We ran transition-state theory on rev-vdW-DF2//r²SCAN+rVV10 on tris(methylcyclopentadienyl)yttrium adsorbed on a full inhibitor layer of aniline (bound by aniline + OH* → C6H6N* + H2O; 4.2 per nm²), less one molecule per cell, on a-HfO2 with a surface OH coverage of 6.7 per nm² (supercell area of 1.19 nm²) (remark: not checked against measurements; one patch of a glass that a learned potential made; with estimated vibrations) and found that its activation energy for molecular desorption from the Arrhenius equation at 250 °C is 0.73 eV, its base-10 logarithm of the rate constant for desorption of the intact molecule in s⁻¹ at 150 °C is 9.5, its base-10 logarithm of the rate constant for desorption of the intact molecule in s⁻¹ at 250 °C is 11.2 and its base-10 logarithm of the rate constant for desorption of the intact molecule in s⁻¹ at 350 °C is 12.3.